[B3LYP-D4/C-PCM] H3O⁺-assisted hydrolysis of Sn(OH)3–OSn(OH)3 (a cluster mimicking SnO2) at the Sn–O bond in water, hydrolytic pathway, 1 M etchant, 4 added explicit waters (remark: this method missed its lab check; the metal has fewer neighbors than in many solids, so may react far more easily than its film; the metal may hold too few waters; ωB97M-V's barriers on metals are below measured ones; forms with a further bridge, which can be much lower, were left out): Gibbs energy rise at 25 °C (between the two points that set ωB97M-V's barrier) = 45.8 kJ/mol
[B3LYP-D4/C-PCM] F⁻ attack on a Sc(OH)2(H2O)-NHSc(OH)2(H2O) cluster representing ScN with Sc–N bond rupture in aqueous medium, with 3 extra explicit water molecules and 1 M etchant, route where the new group first attaches to the metal (remark: this method missed its lab check; the metal has fewer neighbors than in many solids, so may react far more easily than its film; the metal may hold too few waters; ωB97M-V's barriers on metals are below measured ones; forms with a further bridge, which can be much lower, were left out): Gibbs energy rise at 25 °C (between the two points that set ωB97M-V's barrier) = 44.9 kJ/mol
[B3LYP-D4/C-PCM] aqueous cleavage of the Hf-O bond of Hf(OH)3-OTi(OH)3 (a cluster model of doped or mixed HfO2) by HF with H3O⁺, 3 extra explicit H2O, [preassociated etchant] = 1 M, via initial coordination of the entering group to the metal (remark: this method missed its lab check; rough, as its top isn't a saddle; the metal has fewer neighbors than in many solids, so may react far more easily than its film; the metal may hold too few waters; ωB97M-V's barriers on metals are below measured ones; forms with a further bridge, which can be much lower, were left out): Gibbs energy rise at 25 °C (between the two points that set ωB97M-V's barrier) = 58.9 kJ/mol
[B3LYP-D4/C-PCM] Si–Si bond-breaking reaction of F⁻ with SiH2(OH)-Si(GeH3)3, a cluster model for SiGe, in water, 3 additional explicit H₂O, etchant at 1 mol L⁻¹, associative reaction path (remark: this method missed its lab check): Gibbs energy rise at 25 °C (between the two points that set ωB97M-V's barrier) = 55.5 kJ/mol
[B3LYP-D4/C-PCM] Ge–Si bond oxidation by peracetic acid in water (Ge(OH)3–SiH3 cluster model of SiGe), 1 M etchant, +3 explicit H2O, multi-step oxidation (remark: this method missed its lab check; ωB97M-V's barriers for Ge and SiGe are far above those from measured etch rates): Gibbs energy rise at 25 °C (between the two points that set ωB97M-V's barrier) = 65.2 kJ/mol
[B3LYP-D4/C-PCM] Ge–Si bond cleavage in GeH(OH)2-SiH3 (a cluster model of SiGe) by HF in aqueous solution, 3 additional explicit H₂O, etchant at 1 mol L⁻¹, associative reaction path (remark: this method missed its lab check; ωB97M-V's barriers for Ge and SiGe are far above those from measured etch rates): Gibbs energy rise at 25 °C (between the two points that set ωB97M-V's barrier) = 169.6 kJ/mol
[B3LYP-D4/C-PCM] Si–N bond cleavage in the silicon nitride cluster model Si(NHSiH3)2F-NHSiH3 by two HF molecules in aqueous solution, associative mechanism, 3 additional explicit waters, preformed etchant complex at 1 mol/L (remark: this method missed its lab check; ωB97M-V's Si-N barriers are far below those from measured etch rates): Gibbs energy rise at 25 °C (between the two points that set ωB97M-V's barrier) = 47.6 kJ/mol
[B3LYP-D4/C-PCM] scission of the Si-N bond of Si(NH2)3-N(SiH3)2 (a Si3N4 model cluster) by NH2O⁻ in aqueous solution, 3 additional explicit H₂O, etchant at 1 mol L⁻¹, associative reaction path (remark: this method missed its lab check; ωB97M-V's Si-N barriers are far below those from measured etch rates): Gibbs energy rise at 25 °C (between the two points that set ωB97M-V's barrier) = 90.6 kJ/mol
[B3LYP-D4/C-PCM] aqueous GeH3-H + OH⁻ reaction (Ge-H bond broken), 3 additional explicit H₂O, etchant at 1 mol L⁻¹, associative reaction path (remark: this method missed its lab check; rough, as its top isn't a saddle; ωB97M-V's barriers for Ge and SiGe are far above those from measured etch rates): Gibbs energy rise at 25 °C (between the two points that set ωB97M-V's barrier) = 137.3 kJ/mol
[B3LYP-D4/C-PCM] aqueous hydrolysis of SiF3-OH at the Si–O linkage, associative pathway in pure water, 3 extra explicit H2O (remark: this method missed its lab check): Gibbs energy rise at 25 °C (between the two points that set ωB97M-V's barrier) = 11.5 kJ/mol
[B3LYP-D4/C-PCM] OH⁻ attack on a Sc(OH)2(H2O)-OSc(OH)2(H2O) cluster representing Sc2O3 with Sc–O bond rupture in aqueous medium, hydrolytic pathway, 1 M etchant, 3 added explicit waters (remark: this method missed its lab check; the metal has fewer neighbors than in many solids, so may react far more easily than its film; the metal may hold too few waters; ωB97M-V's barriers on metals are below measured ones; forms with a further bridge, which can be much lower, were left out): Gibbs energy rise at 25 °C (between the two points that set ωB97M-V's barrier) = 49.6 kJ/mol
[B3LYP-D4/C-PCM] Si–O bond scission by H3PO4(aq) at Si(OH)2-O in the Si(OH)2O(SiH2O) ring model of strained SiO2, 3 additional explicit H₂O, etchant at 1 mol L⁻¹, associative reaction path (remark: this method missed its lab check): Gibbs energy rise at 25 °C (between the two points that set ωB97M-V's barrier) = 21.4 kJ/mol
[B3LYP-D4/C-PCM] aqueous oxidation of the Si-H bond of SiH-H on an edge of a ten-atom cage cut from silicon and capped with H, as on a (100) face (a cluster model of silicon) by HO2⁻, 1 M etchant, +3 explicit H2O, multi-step oxidation (remark: this method missed its lab check): Gibbs energy rise at 25 °C (between the two points that set ωB97M-V's barrier) = 77.2 kJ/mol
[B3LYP-D4/C-PCM] water attack on cluster-modeled SiO2 (Si(OSiH3)(OH)2-OSiH3) with Si-O bond rupture in aqueous solution, associative pathway in pure water, 3 extra explicit H2O (remark: this method missed its lab check): Gibbs energy rise at 25 °C (between the two points that set ωB97M-V's barrier) = 93.7 kJ/mol
[B3LYP-D4/C-PCM] aqueous oxidation of the Si-Si bond of Si(OSiH3)(SiH3)2-SiH3 (a cluster model of silicon under its native oxide) by peracetic acid, 1 M etchant, +3 explicit H2O, multi-step oxidation (remark: this method missed its lab check): Gibbs energy rise at 25 °C (between the two points that set ωB97M-V's barrier) = 88.7 kJ/mol
[B3LYP-D4/C-PCM] OH⁻ attack on a WO2(OH)-OWO2OH cluster representing WO3 with W–O bond rupture in aqueous medium, 1 further explicit water, etchant at 1 mol/L, hydrolysis (remark: this method missed its lab check; the metal has fewer neighbors than in many solids, so may react far more easily than its film; the metal may hold too few waters; with so few waters the separated reactants lie too high, so the etchant seems too reactive; ωB97M-V's barriers on metals are below measured ones; forms with a further bridge, which can be much lower, were left out): Gibbs energy rise at 25 °C (between the two points that set ωB97M-V's barrier) = 22.4 kJ/mol